Calculations on an In atom (bonded to 5 O; 2.56 Å from the defect) at interstitial H (charge +1; as a hydroxyl; nearest metals In at 2.6 Å, In at 2.6 Å, In at 3.0 Å, Ga at 3.0 Å and Zn at 3.3 Å) in low-density amorphous InGaZnO4 (4.75 g/cm³) with HSE06 on r2SCAN geometries (remark: such values missed their lab check, which had only other elements; a learned potential made the glass; the sign means little, as η is near 1) yield a quadrupole coupling constant C_Q of ¹¹⁵In of 246 MHz.